First-principles data

Calculations on Mn at the Σ3 (112)[1-10] symmetric tilt grain boundary in fcc Cu (substituting on the most open Cu site, one solute atom per 0.63 nm²) with r²SCAN (remark: this method missed its lab check) yield a ΔE_seg (bulk Cu substitutional reference, negative = exothermic segregation) of -0.15 eV.
With RPBE, we obtain for Mn segregant at the N-terminated Cu(111)/TiN(111) coincidence interface (one solute atom per 0.66 nm², matched at 4:3 surface cells, rotated by 30°, TiN strained by -2.4% and -2.4%) (remark: not checked against measurements; an idealized interface, with no sites tried inside the TiN) an energy change on moving the solute from a substitutional site in bulk Cu to the most stable segregation site of -0.78 eV.